First-principles data

r2SCAN run on amorphous InGaZnO4 (cooled at 3 K/ps), Ga atom (neighbours O at 1.82, 1.82 and 1.89 Å; nearest metal In at 2.81 Å; 1.9 Å from the defect) with the most spin in its sphere at an O vacancy holding one H (charge 0; as H on metal; the missing O was bonded to 2 In, 1 Ga and 1 Zn; nearest metals Zn at 1.9 Å, Ga at 1.9 Å, In at 2.0 Å, In at 2.4 Å and Zn at 3.2 Å) (remark: not checked against measurements; a learned potential made the glass; it may ionize in a larger cell; this method's Ga and In couplings were 30 to 70% too small in two measured radicals; the isotropic part lacks core polarization; this form is never the stable one in HSE06) finished: ⁶⁹Ga Fermi-contact hyperfine constant = 1260 MHz, smallest-magnitude principal value of the ⁶⁹Ga hyperfine tensor = 1197 MHz, ⁶⁹Ga hyperfine tensor eigenvalue of second-largest magnitude = 1200 MHz, principal ⁶⁹Ga hyperfine coupling constant of largest magnitude = 1383 MHz
ωB97M-V//ωB97X-D3(BJ) run on gaseous Ni(dmamp)2⁺, cation of: bis(1-dimethylamino-2-methyl-2-propoxo)nickel finished: spin multiplicity of the ground state = 2
r2SCAN-D4//ωB97X-D3(BJ) run on gas-phase dissociation InMe2(NEt2) → InMe(NEt2) + CH3 (remark: not checked against measurements) finished: bond dissociation energy (BDE) at 0 K = 2.40 eV
transition-state theory on HSE06-D3(BJ)//r2SCAN+rVV10 run on otherwise H-covered Si(001) with a (2×1) reconstruction, reaction Ge2H6(g) → Ge2H5* + H* (dissociative adsorption) at the two atoms of one dimer (bare Ge and bare Ge), in-plane supercell area 2.36 nm² (remark: r2SCAN+rVV10 missed its lab check on barriers) finished: log10 k (s⁻¹) for barrier crossing from the adsorbed state, 800 °C = 9.7, log10 k (s⁻¹) for barrier crossing from the adsorbed state, 1000 °C = 10.2
harmonic transition-state theory on RPBE//rev-vdW-DF2 run on the reaction CHCHCCHCH* → CHCHCCH* + CH* on Co/Si-terminated CoSi2(110) finished: base-10 logarithm of the forward reaction rate constant in s⁻¹ at 200 °C = -6.2, base-10 logarithm of the forward reaction rate constant in s⁻¹ at 300 °C = -2.9, base-10 logarithm of the forward reaction rate constant in s⁻¹ at 400 °C = -0.5, log10 kb (s⁻¹ per site, unit coverages) at 300 °C = 3.2
PBE0-D3(BJ)//ωB97X-D3(BJ) run on cleavage of the AsH2–I bond in gas-phase AsH2I (remark: not checked against measurements) finished: bond dissociation energy (BDE) at 0 K = 2.11 eV
scalar-relativistic r2SCAN run on an isolated pair of neutral Ti and Tc atoms, lowest electronic state found, relative to the separate atoms (remark: not checked against measurements) finished: V(r = 0.6 Å) = 911.9 eV, V(r = 0.7 Å) = 524.0 eV, V(r = 0.8 Å) = 294.7 eV
r2SCAN-D4//PBE0-D3(BJ) run on gas-phase reaction Ni(allyl)(hfac) → Ni(hfac) + allyl, hfac: hexafluoroacetylacetonato (remark: not checked against measurements) finished: bond dissociation enthalpy at 298 K = 276.9 kJ mol⁻¹
PBE0-D3(BJ) on r2SCAN+rVV10 geometries run on amorphous HfSiO4, one triplet O2 molecule, at one cell's bottleneck, in a ring of 1 Hf, 5 Si and 6 O atoms, centred 1.89 Å from the nearest atom of the undisturbed glass, closest contact O to O 2.37 Å (remark: not checked against measurements; a learned potential made the glass; the search can miss sites where the gas takes an electron or reacts) finished: permeation energy barrier ΔE_perm (top of the easiest pathway through the glass, with the free gas as zero) = 1.49 eV, ETS − E_min for diffusion (TS: highest point of the easiest path through the glass, min: lowest-energy site) = 1.49 eV
DD-r2SCAN run on AlN, interstitial carbon atom, lowest-energy configuration for each charge state (remark: the spin is unsure; not checked against measurements) finished: (1+/0) charge transition level above the VBM = 3.23 eV, pressure coefficient of the energy separation from the VBM up to the (+1/0) level = -1 meV/GPa, pressure coefficient of the depth of the (+1/0) charge transition level below the conduction band edge = 45 meV/GPa
LAK on r2SCAN geometries run on amorphous InZnO_x (In/Zn = 2/1), In atom (bonded to 5 O; 2.73 Å from the defect) at interstitial H (charge -1; as a hydroxyl; nearest metals In at 2.6 Å, Zn at 2.7 Å, In at 2.7 Å, In at 2.7 Å and Zn at 2.8 Å) (remark: such values missed their lab check, which had only other elements; a learned potential made the glass; it may ionize in a larger cell; metals trap two of the electrons, and in HSE06 such forms are almost never as stable as charge +1) finished: C_Q (e²qQ/h) of ¹¹⁵In = -218 MHz
HSE06 run on substitutional Se on the S site in freestanding 1T-PtS2 monolayer (remark: such sites, shapes and spins missed their lab check) finished: total spin moment, charge state -1 = 1 μ_B, minimum Se–Pt distance for defect charge -1 = 2.47 angstrom, net Bader charge of Se in the -1 charge state = -0.11 e
transition-state theory on rev-vdW-DF2//r2SCAN+rVV10 run on bare Ru(0001), reaction Hf(NMe2)4 → C8H23HfN4* + H* (by C-H scission; Hf(NMe2)4 = tetrakis(dimethylamido)hafnium), 1.01 nm² cell, gas at 10 Pa (remark: this method missed its lab check on sticking probabilities; crowded by its periodic images) finished: Arrhenius parameter Ea for the rate constant from the adsorbed state at 250 °C = 0.30 eV, base-10 logarithm of the unimolecular rate constant from the adsorbed state in s⁻¹ at 250 °C = 10.3, log10 of the rate constant of the reverse reaction in s⁻¹ at 250 °C = 4.6, log10 of the probability of reaction per gas-surface collision at 250 °C = 0.0
r2SCAN+rVV10 + spin-orbit coupling run on substitutional Cl on the S site in a freestanding puckered SnS monolayer (remark: an unsure charge correction; such values missed their lab check) finished: (1-/2-) charge transition level above the VBM = 2.35 eV, (1-/2-) charge transition level below the CBM = -0.57 eV, CTL (-1/-2) w.r.t. vacuum = -2.61 eV
HSE06 + Boltzmann transport with a constant mean free path run on CaPtAs (I4_1md, tetragonal), r²SCAN geometry (remark: the same calculation in r2SCAN missed its lab check; so anisotropic that a polycrystal's value can lie far from the mean) finished: Hall carrier density at 295 K from the absolute value of the average Hall coefficient = 1.54 ×10²² cm⁻³, Hall-effect mobility at 295 K per nm of carrier mean free path = 1.69 cm²/(V s)
RPBE//rev-vdW-DF2 run on CH4 adsorbed on the Rh(111) surface (remark: the same calculation in rev-vdW-DF2 missed its lab check) finished: energy of adsorption (negative = exothermic) = 0.11 eV